{"compound": "Cs2S2", "space_group": "Immm", "method": "Boltzmann equation in r2SCAN", "mean width of the phonons, as a share of their frequency, at 300 K by the Boltzmann equation in r2SCAN [%]": 12.32}
{"compound": "Co4Ga3Ge", "space_group": "R3", "system": "temperature: 300", "method": "Boltzmann equation in r2SCAN", "mean width of the phonons, as a share of their frequency, at 300 K by the Boltzmann equation in r2SCAN [%]": 1.78, "share of the lattice thermal conductivity that is tunnelling between modes at 300 K by the Boltzmann equation in r2SCAN [%]": 8.57}